The (001) surface of Mg₁₆Sn₈Ge₈AsN₃₁ (#1) was studied in r2SCAN meta-GGA, where its E_surf equals 1.61 J m-2. Within PET-MAD corrected by r2SCAN, by classical dynamics, Na₇O₂(PO₄) (#4) (element: Na, temperature: 600, vacancies: 2) (remark: the mean slope of a curved Arrhenius plot) is found to have an activation energy of sodium self-diffusion with 2% vacancies on the sodium sublattice from molecular dynamics with a DFT-corrected interatomic potential of 0.52 eV. Ni3Ga3Al (I41/acd) was studied in r2SCAN meta-GGA, where its B0 equals 156 GPa. Ga2Al4As6H (P1) was studied in r2SCAN+rVV10, where its density ρ equals 4.17 g/cm^3 and its E_coh per atom equals 3.62 eV atom⁻¹. Zr2Ni2Cu5 (C2/m) was studied in GGA-PBEsol, where its B0 equals 169 GPa. Within r2SCAN meta-GGA, a dilute Cu dopant in D03 Fe₃Co (#225) is found to have a solution enthalpy ΔH_sol of copper of 0.50 eV, a solution energy of Cu referenced to its chemical potential at saturation of 0.50 eV, a volume change per Cu solute atom of 0.7 Å3 and an enthalpy of solution at saturation relative to that from the pure element of 0.00 eV. SrZn₄S₅ (#198) was studied in r2SCAN+rVV10, where its mean atomic volume equals 20.8 Å^3/atom. The (110) surface of LiBO2 (I-42d) was studied in r2SCAN meta-GGA, where its E_surf equals 0.89 J m-2.